Computed values

## cubic NiSb₃ (Im3̄)
r2SCAN meta-GGA results
bulk elastic modulus: 80 GPa

## CuAu-ordered Ga₀.₅Al₀.₅As(1 1 2) (P4̄m2)
r2SCAN+rVV10 results
IP: 5.41 eV

## orthorhombic OZr₂ (Pbcn)
r2SCAN meta-GGA results
heat of formation: -1.98 eV per atom

## triclinic O₂Ta₁₁ (P1)
r2SCAN meta-GGA results
heat of formation: -0.61 eV per atom